[r2SCAN with HSE06 band edges] AlInCu₂Se₄ (I-4), Ni_Cu, 2a site (0, 0, 0), most favorable growth conditions for the defect: formation energy with Fermi level at valence band top (charge +1) = -0.27 eV, formation energy with Fermi level at valence band top (charge 0) = 0.52 eV, formation energy with Fermi level at valence band top (charge -1) = 2.29 eV
[HSE] cubic Y2O3 (Ia-3), Ca on Y's site next to Si on Y's site (remark: the host may rearrange around Ca_Y–Si_Y(+2)): net spin moment (charge +2) = 2 μB